Calculated properties

193Ir Mössbauer spectroscopy of scandium ruthenium iridium carbide ScRu2IrC [P4/mmm] was studied in r²SCAN, where its QS(Ir) equals -1.51 mm/s, its iridium electric field gradient (V_zz) equals -9.79 ×10²¹ V/m² and its asymmetry parameter η of the Ir EFG tensor equals 0.00.